{"compound": "monoclinic HfO2", "system": "strontium at the hafnium position adjacent to tungsten at the hafnium position, charge +1, spin 1/2, about C1 symmetry, nucleus: O with 2 Hf at 2.03 to 2.08 Å, 1 O at 2.07 Å and 1 Sr at 2.37 Å, with the most spin", "method": "HSE06", "remark": "this charge is never the stable one", "principal ¹⁷O hyperfine value (smallest in size) [MHz]": 29.0, "principal ¹⁷O hyperfine value (middle in size) [MHz]": 30.8, "principal ¹⁷O hyperfine value (largest in size) [MHz]": -230, "core-polarization part of the isotropic ¹⁷O hyperfine coupling [MHz]": 74.6}
{"compound": "rearranged form of α-cristobalite SiO2(101) with NH2, after adsorbing 3.7 HCl per nm²", "system": "removal of one surface atom as H2O(g), 1.63 nm² cell", "method": "r2SCAN+rVV10", "remark": "not checked against measurements; an upper bound; the surface is metastable, as it has a lower form", "removal energy (at the easiest site found, with any ligands taken from the surface) [eV]": 5.31}
{"compound": "Si(100)-(2×1):H with one H bonded to each Si of every dimer", "system": "band of the C-C stretch of CH bonded to two C (mixed with the bend of CH bonded to two C; the highest in wavenumber of 3 such; one mode per cell) at the reacting site after the step Si-H* + CoCp2 → Si-C5H5* + CoH(C5H5), lateral cell size 1.2 nm²", "method": "r2SCAN+rVV10", "remark": "the product may have lower forms", "mean length of the stretching bonds [Å]": 1.362, "Cartesian force constant between the bond's two atoms (along the bond) [eV/Å²]": 40.1, "share of the named motion in the band [%]": 75}
{"compound": "the reaction CCHNH* → CCHN* + H* on Co/Si-terminated CoSi2(110)", "method": "rev-vdW-DF2", "remark": "this method missed its lab check", "activation barrier from the adsorbed reactant [eV]": 1.20}